Computed values

* LuIn6P7S28 (I-4, #82): r2SCAN+rVV10 max. harvester FoM e31,f²/ε 2.9 GPa